{"formula": "aqueous cleavage of the Si-O bond of SiF3-OB(OH)3⁻ (a cluster model of borosilicate glass) by acid hydrolysis with H3O⁺", "case": "1 M etchant, 3 more waters treated explicitly, associative channel", "xc": "LC-ωPBE-D3(BJ)/SMD//B3LYP-D4", "remark": "this method missed its lab check", "Gibbs energy of the third intermediate relative to the separated reactants (adduct, 25 °C) [kJ/mol]": 2.0, "Gibbs energy of the fourth transition state relative to the separated reactants (Si-O breaks, 25 °C) [kJ/mol]": 16.3, "Gibbs energy of the product complex relative to the separated reactants (25 °C) [kJ/mol]": 1.2}
{"formula": "pristine iridium (111) substrate", "case": "C atom (in C8H13Pt; bonded to 3 H and C) of the adsorbed product of the step Pt(MeCp)Me3 → Pt(MeCp)Me2* + Me*, adsorption density 0.98 nm⁻²", "xc": "PBEsol ΔSCF on r²SCAN+rVV10 geometries", "remark": "not checked against measurements; the product may have lower forms", "core-level C 1s binding-energy shift (relative to C bonded to 3 H and C in gaseous Pt(MeCp)Me3, after adding the adsorbate-free surface's work function) [eV]": -0.82}
{"formula": "CH2CO(ads) → CH2C(ads) + O(ads) on the Mo(321) surface", "xc": "rev-vdW-DF2", "remark": "not checked against measurements", "reaction energy (each species adsorbed separately) [eV]": -1.61}
{"formula": "amorphous indium gallium oxide with an atomic In:Ga ratio of 1:5", "case": "Ga atom (bonded to 4 O; 3.02 Å from the defect) at interstitial H (charge -1; as a hydroxyl; nearest metals Ga at 2.4 Å, Ga at 2.4 Å, In at 2.5 Å, In at 2.6 Å and Ga at 3.0 Å)", "xc": "r²SCAN", "remark": "not checked against measurements; a learned potential made the glass; metals trap two of the electrons, and in HSE06 such forms are almost never as stable as charge +1; without the cell's charged background, about 0.2 eV higher per unit of positive charge; with the core hole its sign may differ", "initial-state Ga 1s binding-energy shift (relative to its element's mean in the defect-free film) [eV]": -0.14, "initial-state Ga 1s binding-energy shift (relative to the same atom without the defect) [eV]": -0.34}
{"formula": "an intermediate of the gas-phase silylation Rh(C2H4)2(acac) + SiH4 → Rh(C2H4)2(SiH3) + Hacac", "case": "singlet, whose only reacting bonds are the old Rh-O and the new Rh-Si; Hacac: acetylacetone (enol), acac: acetylacetonate", "xc": "PW6B95-D3(BJ)//ωB97X-D3(BJ)", "remark": "not checked against measurements", "enthalpy at 298 K relative to the separated reactants [kJ/mol]": 11.5}
{"formula": "the aqueous cleavage of the Si-O bond of Si(CH3)(OH)2-OSiH3 (a cluster model of a low-k organosilicate) by HO2⁻ (keeping its O-O bond)", "case": "3 further explicit waters, etchant at 1 mol/L, associative path", "xc": "ωB97M-V/SMD//B3LYP-D4", "remark": "this method missed its lab check", "Gibbs energy of the reactant complex relative to the separated reactants (25 °C) [kJ/mol]": -9.2, "Gibbs energy of the first transition state relative to the separated reactants (Si-O forms, 25 °C) [kJ/mol]": 26.9, "Gibbs energy of the intermediate relative to the separated reactants (adduct, 25 °C) [kJ/mol]": 18.5, "Gibbs energy of the second transition state relative to the separated reactants (Si-O breaks, 25 °C) [kJ/mol]": 50.6, "Gibbs energy of the product complex relative to the separated reactants (25 °C) [kJ/mol]": 6.6}
{"formula": "Er-doped wurtzite GaN with Er on 8.33% of cation sites", "case": "single-domain, fully relaxed Ga44Er4N48 supercell, one special quasi-random structure", "xc": "r²SCAN", "remark": "the same calculation in r2SCAN+rVV10 missed its lab check", "piezoelectric constant d33 [pm/V]": 4.3, "piezoelectric constant d31 [pm/V]": -2.0, "piezoelectric constant d15 [pm/V]": -3.2, "piezoelectric constant d33,f of a clamped film (along c) [pm/V]": 3.03}
{"formula": "uncovered W(110) surface", "case": "reaction SiH4 → SiH3* + H* (dissociative adsorption), periodic surface cell, 1.13 nm²", "xc": "r²SCAN+rVV10", "remark": "this method missed its lab check on barriers", "activation barrier (from the adsorbed state) [eV]": 0.02, "transition-state energy (relative to the separated reactants) [eV]": -3.12, "reverse barrier [eV]": 0.40}
{"formula": "Ge4Se3S", "sg": "#2", "case": "B_i, ordered phase of the alloy", "xc": "r²SCAN+rVV10 with HSE06 band edges", "remark": "a lower state may be missing", "transition level above valence band (+1/-1) [eV]": 0.82, "transition level below conduction band (+1/-1) [eV]": 0.63}
{"formula": "SiO2(101) (α-cristobalite, single SiOH: 4.9 nm⁻²)", "case": "Ta atom (in Cl3H3HfO4Ta; bonded to 4 O, and to O of the surface) of the adsorbed product of the step Ta-O-H* + HfCl4 → Ta-O-HfCl3* + HCl (earlier: TaCl5 binds at O-H and loses Cl as HCl, then H2O replaces the grafted group's Cl with OH, releasing HCl (four times)), adsorption density 0.61 nm⁻²", "xc": "r²SCAN ΔSCF on r²SCAN+rVV10 geometries", "remark": "its lab check passed, but had no case like this; its calibration, in a metal, may not carry over; the product may have lower forms; less sure for a transition metal in a compound", "core-level Ta 4f7/2 binding energy (from the vacuum level of the adsorbate-free surface, calibrated to one measured line) [eV]": 32.67}
{"formula": "single gas-phase pair of neutral N and Fe atoms", "case": "lowest electronic state found, relative to the separated-atom limit", "xc": "scalar-relativistic CCSD(T)", "remark": "not checked against measurements", "interaction energy (0.4 Å apart) [eV]": 747.4, "interaction energy (0.45 Å apart) [eV]": 539.0, "interaction energy (0.5 Å apart) [eV]": 386.8, "interaction energy (0.6 Å apart) [eV]": 196.0, "interaction energy (0.7 Å apart) [eV]": 101.4, "interaction energy (0.8 Å apart) [eV]": 53.93}
{"formula": "gas-phase reaction TaCl2(NH2)3 → TaCl(NH2)3 + Cl", "xc": "PBE0-D3(BJ)", "Ta-Cl distance to the leaving ligand in the reactant [Å]": 2.350, "total Wiberg-Mayer bond order to the leaving ligand": 0.84, "relaxed force constant of the bond that breaks [N/m]": 185, "Bader charge on the leaving ligand in the reactant [e]": -0.63, "electronic dissociation energy to unrelaxed fragments [kJ/mol]": 510}